{"compound": "HfZrN2", "space_group": "P4/nmm", "method": "DFT (PBEsol)", "DOS near E_F (about ±0.4 eV) [states/eV per atom]": 0.313}
{"compound": "hexagonal dimanganese phosphide", "space_group": "P6̄2m", "system": "point defect As_P (site 2 of 2), As doping level: 16.7%", "method": "PW91", "DOS near E_F (about ±0.4 eV) [states/eV per atom]": 0.873, "spin polarisation of the electronic states near the Fermi level [%]": 17.92, "total spin magnetic moment of the cell [Bohr magnetons]": 23.8, "highest spin magnetic moment among all atomic sites [Bohr magnetons]": 2.906}
{"compound": "TiCrC2", "space_group": "R-3m", "method": "BLYP", "DOS near E_F (about ±0.2 eV) [states/eV per atom]": 0.538, "mean Fermi speed [10⁵ m/s]": 2.653}
{"compound": "germanium(IV) sulfide", "system": "nanosheet", "method": "HSE06 hybrid DFT", "ionization potential (IP) [eV]": 6.43}